CaLaNi [Cmcm] / SevenNet-l3i5 (machine-learned potential) (remark: without LO-TO splitting) / top zone-centre optical mode: 146 cm^-1
orthorhombic BFCl2 [#63] / rVV10 (remark: without LO-TO splitting) / top zone-centre optical mode: 1209 cm^-1
cubic PtIrScAg [#216] / GGA-PBEsol (remark: without LO-TO splitting) / top zone-centre optical mode: 216 cm^-1
TlCdRhCl6 [P312], -0.5% biaxial strain in the (10-10) plane / PET-OMAD-S (machine-learned potential) (remark: without LO-TO splitting) / top zone-centre optical mode: 314 cm^-1